First-principles data

| Compound | Symmetry | Case | Method | Remark | Total energy with respect to the P1 configuration with 46% unlike-atom pairs [meV/atom] |
|---|---|---|---|---|---|
| triclinic Si3GeN4SeO | P1 | P1-ordered, unlike-pair fraction 42% | RPBE | doubtful: it includes the strain energy of another functional's geometry | 29.91 |